aqueous hydrolysis of the Si-N bond of SiF3-N(SiH3)2 (Si3N4 cluster model) assisted by F⁻, 3 additional explicit H₂O, etchant at 1 mol L⁻¹, associative reaction path by ωB97M-V/SMD//B3LYP-D4 (remark: this method missed its lab check; no saddle was found, so a constrained structure stands in for it; in ωB97M-V/SMD it lies below a neighboring minimum, so is no barrier from that side) → free energy of the Si–F bond-forming transition state TS1 relative to the isolated reactants at 25 °C 25.7 kJ/mol
B2 RuAl in Pm-3m, Sn on Al's site by RPBE (remark: not checked against measurements) → principal value of the isotropic elastic dipole tensor, P (positive = expansive) 8.4 eV
gas-phase reaction GaMe2(SiH3) → GaMe2 + SiH3 by PBE0-D3(BJ) → reactant Ga-Si distance to the leaving group 2.411 Å, summed Wiberg-Mayer bond order to the departing ligand 0.94, inverse compliance constant of the breaking bond 131 N/m, Bader charge of the leaving ligand in the reactant -0.18 e, unrelaxed electronic dissociation energy 293 kJ/mol
electron-induced cleavage of a free Ir(CO)(PF3) molecule into neutral Ir(CO), the PF3⁺ fragment ion and 2 outgoing electrons by B2GP-PLYP-D3(BJ)//ωB97X-D3(BJ) (remark: not checked against measurements) → thermochemical threshold at 0 K 13.18 eV
bare Ru(0001), reaction HfCp(OMe)3 → C8H13HfO3* + H* (by C-H scission; HfCp(OMe)3 = (cyclopentadienyl)trimethoxohafnium) at a full inhibitor layer of acetylacetone (enol) (bound by Hacac → C5H7O2* + ½ H2; 2.5 per nm²), less one molecule per cell,, 1.57 nm² cell by rev-vdW-DF2//r²SCAN+rVV10 (remark: not checked against measurements; an unconfirmed saddle; other bonds change too) → apparent barrier (transition state vs. separated reactants) -0.20 eV, reaction barrier from the adsorbed state 0.59 eV, inhibitor-induced shift in transition-state energy (inhibited minus uninhibited surface, each at its best site) 1.64 eV
gaseous SiF(CH3)3, 10 Pa in N2 carrier gas at 100 Pa by unimolecular rate theory on CCSD(T)//PBE0-D3(BJ) (remark: the same calculation in ωB97M-V missed its lab check on main-group rates; faster routes may be missing) → log10 of the summed rate of all one-step unimolecular decomposition pathways in s⁻¹ at 100 °C -35.1, log10 of the summed rate of all one-step unimolecular decomposition pathways in s⁻¹ at 200 °C -24.5, log10 of the summed rate of all one-step unimolecular decomposition pathways in s⁻¹ at 300 °C -17.1, log10 of the summed rate of all one-step unimolecular decomposition pathways in s⁻¹ at 400 °C -11.8, temperature for a total one-step unimolecular decomposition rate of 0.01 s⁻¹ 720 °C
wurtzite-type GaN with scandium substituted on 12.5% of the cation sites, fully relaxed, single Ga42Sc6N48 SQS by r²SCAN+rVV10 → Ga effective coordination number 4.0, mean bond distance of Ga to its bonded neighbours 1.950 Å, Sc effective coordination number 4.0, mean bond distance of Sc to its bonded neighbours 2.064 Å, N effective coordination number 4.0, mean bond distance of N to its bonded neighbours 1.961 Å
gas-phase dissociative electron attachment e⁻ + AlMe3(CO) → AlMe2(CO)⁻ + CH3 by CCSD(T)//ωB97X-D3(BJ) (remark: not checked against measurements) → thermochemical threshold at 0 K 2.49 eV
bond-breaking step that turns adsorbed AlF2I into adsorbed AlFI plus fluorine adatom on Al/Rh-terminated RhAl(110) by harmonic transition-state theory on rev-vdW-DF2 (remark: this method missed its lab check on barriers; a pose with a barely broken bond is lower) → log10 of the forward rate constant in s⁻¹ at 200 °C 7.0, log10 of the forward rate constant in s⁻¹ at 300 °C 8.1, log10 of the forward rate constant in s⁻¹ at 400 °C 8.9, log10(k_rev/s⁻¹) at 300 °C, per site at unit coverages 9.6
formation of H2O and In(OH)2(OSbH2)(H2O) from H2O2 and In(OH)2(SbH2)(H2O) in aqueous solution, 1 M in pure H2O, no dissociation, no explicit solvent waters by r²SCAN-D4/SMD//B3LYP-D4 (remark: checked against only a few measurements) → Gibbs free energy of reaction at 25 °C -276.7 kJ/mol
clean Mo(110) surface, C atom (bonded to 2 H and C, and to 3 Mo of the surface) of intact adsorbed C2H4, adsorbed at a surface density of 0.89 × 10¹⁴ per cm² by r²SCAN ΔSCF on r²SCAN+rVV10 geometries (remark: at best metastable, as a reacted form is lower) → BE(C 1s) relative to the Fermi edge with single-line experimental calibration 284.31 eV
gaseous TaS⁻, triplet, anion of: tantalum monosulfide by r²SCAN-D4//ωB97X-D3(BJ) (remark: the singlet is spin-contaminated, so the true gap is probably about twice this) → electronic energy difference (singlet minus triplet) 0.17 eV